DFT results

crystal & symmetry & theory & shear modulus [GPa] & elastic modulus (E) [GPa] \\
\hline
ReP$_{2}$ & Pnnm, #58 & GGA-PBE & 121.4 & 301 \\